First-principles data

AgCoF4 (Cmmm), (010) surface, 7.2 Å film by PBEsol+U (remark: not the ground state; doubtful: it includes the strain energy of another functional's geometry) → surface energy 0.25 J/m2
(100)-oriented tetragonal cesium copper tribromide surface (I4/mmm), 7.3 Å film by r²SCAN → surface energy 0.14 J/m2
rhombohedral Ca2Pd6Si (calcium palladium silicide) (R-3m), (0001)-oriented surface, 20.2 Å film by HSE06 (remark: doubtful: it includes the strain energy of another functional's geometry) → surface energy 1.21 J/m2
orthorhombic WMo2Ge6 (tungsten molybdenum germanide) (Immm), (010)-oriented surface, 4.1 Å film by PBEsol → surface energy 1.69 J/m2
Ba2Y2Ge2O (I4/mmm), (100) surface, 11.6 Å film by HISS (remark: doubtful: it includes the strain energy of another functional's geometry) → surface energy 1.08 J/m2
(101)-oriented tetragonal intermetallic LaNi4Zn2 surface (I4/mmm), 11.7 Å film by HSE03 (remark: doubtful: it includes the strain energy of another functional's geometry) → surface energy 1.40 J/m2
Zr2Sn (I4/mcm), (101) surface, 8.7 Å film by r²SCAN → surface energy 1.55 J/m2
tetragonal BaPt4Si4 (barium platinum silicide) (I4/m), (100)-oriented surface, 12.7 Å film by MACE-MPA-0 (machine-learned potential) → surface energy 1.17 J/m2
Ti6ZnAs2 (P-62m), (10-10) surface, 5.9 Å film by PBEsol → surface energy 2.17 J/m2
Mn2Fe3Pt2Ni3 (P4mm), (110) surface, 5.5 Å film by MACE-MPA-0 (machine-learned potential) (remark: not the ground state) → surface energy 1.93 J/m2
trigonal Pd2Te3 (palladium telluride) (P-3m1), (10-10)-oriented surface, 7.1 Å film by HSE06 (remark: doubtful: it includes the strain energy of another functional's geometry) → surface energy 0.21 J/m2
(11-20)-oriented rhombohedral ordered CrTa0.5Nb0.5C2 surface (R-3m), 4.6 Å film by r²SCAN → surface energy 3.49 J/m2
hexagonal CuGe (copper germanide) (P6_3/mmc), (10-10)-oriented surface, 13.1 Å film by PET-OMAD-S (machine-learned potential) → surface energy 0.97 J/m2
hexagonal FrYO2 (francium yttrium oxide) (P6_3/mmc), (11-20)-oriented surface, 8.9 Å film by PBEsol → surface energy 0.63 J/m2
(010)-oriented monoclinic intermetallic Ni7In3 surface (C2/m), 5.7 Å film by HSE06 (remark: doubtful: it includes the strain energy of another functional's geometry) → surface energy 1.60 J/m2
Mg2InN (R-3m), (11-20) surface, 9.6 Å film by r²SCAN → surface energy 1.18 J/m2
tetragonal WO3 (P4/ncc), (101) surface, 6.6 Å film by r²SCAN (remark: doubtful: it includes the strain energy of another functional's geometry) → surface energy 0.76 J/m2
(100)-oriented tetragonal intermetallic SrTaIr2Al surface (I-4m2), 6.3 Å film by r²SCAN → surface energy 1.59 J/m2
Ba3Ca4 (I4/mmm), (001) surface, 15.5 Å film by r²SCAN → surface energy 0.31 J/m2
(11-20)-oriented rhombohedral chromium aluminum carbide surface (R-3m), 7.0 Å film by r²SCAN → surface energy 2.10 J/m2
Y5RhAu4 (P4/mmm), (110) surface, 9.9 Å film by HSE06 (remark: doubtful: it includes the strain energy of another functional's geometry) → surface energy 1.03 J/m2
hexagonal Sc2TiB6 (scandium titanium boride) (P6/mmm), (10-10)-oriented surface, 4.6 Å film by r2SCAN+D3(BJ)-ATM → surface energy 3.24 J/m2
(110)-oriented tetragonal disilicon carbide surface (I4_1/amd), 8.0 Å film by PBEsol (remark: doubtful: the reference from which the result counts may be unsound) → surface energy 1.93 J/m2
(11-20)-oriented hexagonal lead sulfide surface (P6_3/mmc), 8.1 Å film by vdW-DF-cx (remark: doubtful: it includes the strain energy of another functional's geometry) → surface energy 0.51 J/m2